First-principles data

Crystal  Space group  Case  Functional  Remark  Step dipole moment per repeat unit (positive when it reduces the work function) [D]
ruthenium aluminide  Pm-3m, no. 221  [1-10] step on the (110) surface, unreconstructed, one layer high, from the vicinal (5 5 -1) surface with terraces 14.9 Å wide, second lowest-energy edge termination in PBEsol at midway chemical potentials, whose least coordinated atom is Ru with 7 neighbours, with 0.5 fewer Al atoms per period than the crystal and its terraces would have  RPBE on rescaled PBEsol geometries  rough, as it depends on the slab's thickness; such dipoles came out smaller than the few measured ones  -0.012